First-principles data

An O atom (bonded to 2 In and 2 Zn; 3.80 Å from the defect) at interstitial H (charge -1; as H on metal; nearest metals Zn at 1.6 Å, Zn at 1.7 Å, Ga at 2.5 Å, Zn at 2.5 Å and Ga at 3.0 Å) in amorphous oxide with a metal composition of In:Ga:Zn = 2:1:3 was studied in LAK on r²SCAN geometries (remark: such values missed their lab check; a learned potential made the glass; usually not the lowest form at this charge), where its electric quadrupole coupling constant C_Q of the O-17 nucleus equals -1.99 MHz.

An O atom (bonded to 2 Ga and 1 Zn; 3.25 Å from the defect) at an O vacancy holding one H (charge -1; as H on metal; the missing O was bonded to 1 In, 2 Ga and 1 Zn; nearest metals Ga at 1.7 Å, Zn at 2.1 Å, In at 2.3 Å, Ga at 2.6 Å and Ga at 3.4 Å) in amorphous oxide with a metal composition of In:Ga:Zn = 1:4:1 was studied in LAK on r²SCAN geometries (remark: such values missed their lab check; a learned potential made the glass; metals trap two of the electrons, and in HSE06 such forms are almost never as stable as charge +1; includes a lasting rearrangement of the glass; the sign means little, as η is near 1), where its electric quadrupole coupling constant C_Q of the O-17 nucleus equals 3.58 MHz.